Calculated properties

1. Ni at the Σ11 symmetric tilt grain boundary of bcc Mo with boundary plane (113) and tilt axis [1-10], solute coverage of one atom per 0.99 nm²: RPBE (remark: the same calculation in r2SCAN missed its lab check) segregation energy at the most stable site, relative to a substitutional site in bulk Mo (negative = favorable segregation) -1.29 eV